Computed values

Q: What does rev-vdW-DF2 give for the CsCl-type LiTl (110) surface (21.7 Å thick film)?
A: The WF is 3.76 eV.

Task: estimate the DFT-LDA result for the (110) surface of PbBiO2Cl (Cmcm) (10.2 Å film).
Answer: EA 3.56 eV

Q: What does DFT (r2SCAN) give for V2RhC (R3m)?
A: The ΔH_f is -0.56 eV per atom.

Task: estimate the r2SCAN+rVV10 result for Pb substituting for As (site 2 of 2) in TaNb3As2P2 (C2) (1 in 8) (remark: doubtful: it includes the strain energy of another functional's geometry).
Answer: ΔE_sub 3.55 eV

Q: What does SOGGA give for a thin (110)-oriented layer of RbK4F5 (~11 Å thick ({321} of the parent cubic lattice), outermost K replaced by Na)?
A: The theoretical minimum direct band gap is 4.458 eV.

Q: What does DFT (PBEsol) give for a neutral Pt-on-Ca antisite (PtCa) in CaPtAl (Pbcm, No. 57) (periodic cell with 24 atoms)?
A: The electronic DOS in a window of about ±0.4 eV centered on the Fermi energy is 0.437 states/eV per atom.

Q: What does DFT (r2SCAN) give for a neutral Mg vacancy defect (VMg) (next to 2 Cu, 2 La and 8 Mg) in Mg4LaCu (P-62m, No. 189) (54-atom cell, chemical potentials of the pure elements)?
A: The formation energy is 1.24 eV.

Q: What does TASK give for the (001) surface of IrN2 (P21/c) (4.6 Å film)?
A: The WF is 3.72 eV.